When monoclinic Pb3CdSnTe5 (space group Cm) is calculated with PET-OMat-S (machine-learned potential) (remark: without LO-TO splitting), the highest zone-center phonon is 129 cm-1.
We ran SevenNet-l3i5 (machine-learned potential) on monoclinic Hg3S2Se (space group Cc) (remark: without LO-TO splitting) and found that its highest zone-center phonon is 257 cm-1.